Simulation summary

| formula | space group | case | theory | direction-averaged surface stress (tensile positive) [N/m] |
|---|---|---|---|---|
| D019 trititanium aluminide | - | (10-10) surface, top layer TiAl, then 2 Ti | r²SCAN | 2.2 |
| face-centered cubic metallic lead | - | (111) surface, top layer Pb, then Pb | r²SCAN | -0.5 |
| BaBi2O4 | C2/m, no. 12 | (201) surface, top layer Bi, then O | r2SCAN+rVV10 | 0.0 |
| RhB | P63/mmc | (10-10) surface, ending in Rh over 2 B | r²SCAN | 4.0 |
| Li3LaAs2 | P-3m1, no. 164 | (01-12) surface, top layer As, then Li | r²SCAN | 0.2 |
| alpha-tellurium dioxide | - | (001) surface, top layer O, then Te | r²SCAN | -0.2 |
| MnCo6Al5 | Cmmm, no. 65 | (001) surface, top layer half a plane of Al, then 3 Co | r²SCAN | 3.1 |
| NiMnSe2 | P-3m1, no. 164 | (10-11) surface, top layer half a plane of Ni, then Se | r²SCAN | 0.1 |
| HfNbC2 | R-3m, no. 166 | (0001) surface, top layer half a plane of Nb, then C | r²SCAN | -1.5 |
| ordered Hg0.5Cd0.5Se0.5S0.5 | R3m, no. 160 | (11-20) surface, top layer HgCdSeS, then HgCdSeS | r2SCAN+rVV10 | 0.4 |
| monoclinic SrBiO3 | - | (010) surface, top layer O, then O and SrO | r²SCAN | -0.2 |
| Cu2CdGeTe2Se2 | C2, no. 5 | (001) surface, top layer half a plane of Cd, then Te | r2SCAN+rVV10 | 0.2 |